ωB97M-V//PBE0-D3(BJ) predicts that the gas-phase reaction PdCp(allyl) + H2O → Pd(allyl)(OH) + CpH (remark: not checked against measurements) has a reaction enthalpy at 298 K of 135.1 kJ/mol, a Gibbs energy of reaction at 298 K and 1 bar of 126 kJ/mol, a Gibbs energy of reaction at 500 K and 1 bar of 119 kJ/mol and a Gibbs energy of reaction at 700 K and 1 bar of 112 kJ/mol.

r²SCAN-D4//ωB97X-D3(BJ) gives the gas-phase reaction MoCl5 + Si(OH)(OSiH3)3 → Mo(OH)Cl4 + SiCl(OSiH3)3 (second reactant: a molecular model of a lone silanol; surface modeled: silica) (remark: not checked against measurements) a reaction enthalpy at 298 K of 4.0 kJ/mol.

RPBE//PBE0-D3(BJ) gives the gas-phase reaction AlH2(hfac) → AlH2 + hfac (hfac: hexafluoroacetylacetonate) (remark: not checked against measurements) a reaction enthalpy at 298 K of 506.7 kJ/mol.

ωB97M(2)//PBE0-D3(BJ) gives the gas-phase reaction GeCl3(NHMe) → GeHCl3 + HN=CH2 (remark: not checked against measurements) a reaction enthalpy at 298 K of 131.9 kJ/mol.

ωB97M(2)//PBE0-D3(BJ) gives the gas-phase reaction TiCl3(NEt2) → TiHCl3 + EtN=CHMe (remark: not checked against measurements) a reaction enthalpy at 298 K of 228.3 kJ/mol.

ωB97M(2)//PBE0-D3(BJ) predicts that the gas-phase reaction SnH3I → SnH2 + HI (remark: not checked against measurements) has a reaction enthalpy at 298 K of 186.0 kJ/mol.

ωB97M(2)//PBE0-D3(BJ) gives the gas-phase reaction Sn(iPr)(NMe2)3 + H2O → Sn(iPr)(NMe2)2(OH) + HNMe2 (remark: not checked against measurements) a reaction enthalpy at 298 K of -27.4 kJ/mol.

CCSD(T)//PBE0-D3(BJ) predicts that the gas-phase reaction RuHF2 → RuF + HF (remark: not checked against measurements; spin-orbit coupling is treated only roughly) has a reaction enthalpy at 298 K of 196.5 kJ/mol.

CCSD(T)//PBE0-D3(BJ) predicts that the gas-phase reaction BiH2I → BiH + HI (remark: not checked against measurements; spin-orbit coupling is treated only roughly) has a reaction enthalpy at 298 K of 101.2 kJ/mol.

PBE0-D3(BJ)//ωB97X-D3(BJ) gives the gas-phase conversion of BCl3 to BCl2SiCl3 via silylation by SiHCl3 with release of HCl (remark: not checked against measurements) a reaction enthalpy at 298 K of 82.7 kJ/mol.

PBE0-D3(BJ) gives the gas-phase reaction Al(CH3CH(CH2)CH3)2(MeCp) → AlH(CH3CH(CH2)CH3)(MeCp) + CH3C(CH2)CH3 (remark: the same calculation in ωB97M-V missed its lab check) a reaction enthalpy at 298 K of 108.6 kJ/mol and a reaction entropy at 298 K and 1 bar of 185 J/(mol K).

r²SCAN+rVV10//PBE0-D3(BJ) predicts that the gas-phase reaction AlH2(CH2CHCH2) → AlH + CH3CHCH2 (remark: the same calculation in ωB97M-V missed its lab check) has a reaction enthalpy at 298 K of 168.9 kJ/mol.

ωB97M-V//PBE0-D3(BJ) predicts that the gas-phase reaction Ta((CH3)3CN)(N(CH3)2)3 → Ta((CH3)3CN)(CH3NCH2)(N(CH3)2) + HN(CH3)2 (remark: not checked against measurements) has a reaction enthalpy at 298 K of 265.2 kJ/mol.

r²SCAN-D4//PBE0-D3(BJ) predicts that the gas-phase reaction GeMe4 + H2S → GeMe3(SH) + CH4 (remark: not checked against measurements) has a reaction enthalpy at 298 K of -74.0 kJ/mol.

ωB97M-V//PBE0-D3(BJ) gives the gas-phase reaction MoCpEt(CO)3 + H2 → MoCpH(CO)3 + C2H6 (remark: not checked against measurements) a reaction enthalpy at 298 K of -95.6 kJ/mol, a Gibbs energy of reaction at 298 K and 1 bar of -111 kJ/mol, a Gibbs energy of reaction at 500 K and 1 bar of -121 kJ/mol and a Gibbs energy of reaction at 700 K and 1 bar of -129 kJ/mol.

CCSD(T)//PBE0-D3(BJ) gives the gas-phase reaction InMe2(NMe2) → InHMe2 + MeN=CH2 (remark: not checked against measurements) a reaction enthalpy at 298 K of 113.8 kJ/mol.

r²SCAN-D4//PBE0-D3(BJ) gives the gas-phase reaction HfH4 + H2S → HfH3(SH) + H2 (remark: not checked against measurements) a reaction enthalpy at 298 K of -152.2 kJ/mol.

CCSD(T)//ωB97X-D3(BJ) predicts that the gas-phase oxidative addition Co(CO)3 + NH3 → CoH(NH2)(CO)3 (remark: the same calculation in ωB97M-V missed its lab check on transition metals' reaction enthalpies; a large T1 diagnostic; a species has a lower, rearranged form) has a reaction enthalpy at 298 K of 6.9 kJ/mol.

r²SCAN-D4//ωB97X-D3(BJ) predicts that the protonolysis reaction SiCl(CH3)3(g) + N2H4(g) → SiCl(CH3)2(NHNH2)(g) + CH4(g) has a reaction enthalpy at 298 K of -68.0 kJ/mol.

PW6B95-D3(BJ)//ωB97X-D3(BJ) gives the metathesis reaction AlCl3 + Al(CH3)3 → Al(CH3)Cl2 + Al(CH3)2Cl in the gas phase (remark: not checked against measurements) a reaction enthalpy at 298 K of -36.6 kJ/mol.

PW6B95-D3(BJ)//ωB97X-D3(BJ) predicts that the insertion channel of the gas-phase SiCl2 + AlH(CH3)2 reaction leading to AlH(SiCl2CH3)(CH3) has a reaction enthalpy at 298 K of -150.4 kJ/mol.

PBE0-D3(BJ) gives the gas-phase reaction CH3CH(CH3)NHCCH → CH3CHNHCCH + CH3 (remark: not checked against measurements) a reaction enthalpy at 298 K of 335.4 kJ/mol and a reaction entropy at 298 K and 1 bar of 181 J/(mol K).

ωB97M-V//PBE0-D3(BJ) gives the gas-phase reaction Hf(NHMe)(NMe2)3 → HfH(NMe2)3 + HN=CH2 (remark: not checked against measurements) a reaction enthalpy at 298 K of 195.0 kJ/mol, a Gibbs energy of reaction at 298 K and 1 bar of 152 kJ/mol, a Gibbs energy of reaction at 500 K and 1 bar of 121 kJ/mol and a Gibbs energy of reaction at 700 K and 1 bar of 90 kJ/mol.

ωB97M(2)//PBE0-D3(BJ) predicts that the gas-phase reaction SiBr3CH3 → SiBr3 + CH3 (remark: not checked against measurements) has a reaction enthalpy at 298 K of 385.0 kJ/mol.